Simulation summary

Formula; Symmetry; Case; Method; Remark; Result
AlWNb; Imma, no. 74; -; PET-OMat-S (machine-learned potential); -; bulk modulus 187 GPa
Al2GaAs3; I-4m2, no. 119; external pressure of 2 GPa; B1WC; -; theoretical smallest direct gap 2.173 eV
BiSbTe3; P2/m, no. 10; external pressure of 1.5 GPa; HISS+SOC; doubtful: the k-points may have missed a band edge, or a crossing of bands; theoretical band gap 0.29 eV
MnGa2S4; I-4; -1.5% biaxial strain in the (001) plane; DFT-PBEsol; -; lowest optical phonon at the zone centre (negative if imaginary) 98.04 cm⁻¹
AlAgScLi; F-43m, no. 216; -; rev-vdW-DF2; -; lowest optical phonon at the zone centre (negative if imaginary) 171.9 cm⁻¹
Rb3KBr3ClF4; Amm2, no. 38; -; DFT-r2SCAN; -; volume 25.7 Å³/atom
Ag2BaSi2; I4/mmm, no. 139; +2% equibiaxial strain in (110); HISS; -; theoretical band gap 0.00 eV
CuNi2Ta; Pmmm, no. 47; at the lattice parameters of TaPt2Cu; DFT-HSE06; without LO-TO splitting; highest zone-center phonon frequency 158 cm-1
Hg2CdMgSe4; Cm, no. 8; -; DFT-r2SCAN; -; formation energy -0.68 eV/atom
NbHf2Se6; R-3, no. 148; -; r2SCAN+D3(BJ); -; theoretical band gap 0.00 eV
Cu3CsS2; P-3m1, no. 164; -; DFT-HSE06; -; theoretical smallest direct gap 2.916 eV
Na2Mg2SbBi; P4mm, no. 99; -; DFT-PBEsol; -; "hole mass (harmonic mean over directions) 0.338 m_e; shear modulus (Hill average) 15.14 GPa; Young's modulus (Hill average) 38.34 GPa; elastic constant C11 62.10 GPa; elastic constant C12 6.37 GPa"